Task: estimate the PBE result for the neutral Cr vacancy in rhombohedral CrLaO3 (R-3c, no. 167) (30-atom cell) (remark: doubtful: the moment doesn't fit the electron count, so bands are partly filled on this k-mesh).
Answer: cell spin magnetic moment 0.933 Bohr magnetons and highest spin magnetic moment among all atomic sites 2.413 Bohr magnetons

Task: estimate the LDA result for the (11-20) facet of rhombohedral In2PAs (R-3m, no. 166) (3.9 Å film).
Answer: DOS near E_F (about ±0.2 eV) 0.322 states/eV per atom

Task: estimate the PBE0@PBE result for the (11-20) facet of trigonal Mg3SSeTe (P3m1, no. 156) (6.4 Å film).
Answer: calculated minimum direct energy gap 3.834 eV

Q: What does LDA give for the (001) facet of B1 SiC (16.2 Å film)?
A: The specific surface energy is 1.70 J/m².
Measurements on SiC (hexagonal, P63mc) find a mean surface energy of 3 J/m².